Calculated properties

Within r²SCAN, orthorhombic SnGa2ZnN4 (#31) is found to have a ΔHf of -0.4 eV atom⁻¹.
Within HSEsol, cubic Al2HgO4 (#227) is found to have a ΔHf of -2.3 eV atom⁻¹.